compound	space group	method	formation enthalpy [eV per atom]
CsLiGeP2	C2/m	r2SCAN+rVV10	-0.48
tetragonal PbSrBr2F2	#99	r²SCAN	-2.62
rhombohedral Co2Fr3Cl8	#166	r2SCAN+U+rVV10	-1.54
monoclinic PaTl5S6	#12	r2SCAN+rVV10	-0.78